| Compound | Symmetry | System | Method | Result |
|---|---|---|---|---|
| Al2S2Se | I41md | - | PBEsol | mean atomic volume 24.0 Å3/atom |
| Co2PtSi2 | - | film, in (100) orientation,, thickness ≈ 13 Å, indices referred to the ordered cell | HISS | density of electronic states g(E) within roughly 0.2 eV on either side of the Fermi level 0.372 states/eV per atom |